First-principles data

WMoSe3Te, two-dimensional (2D) nanosheet by PBEsol (remark: doubtful) -> conduction band minimum below the vacuum level 4.0 eV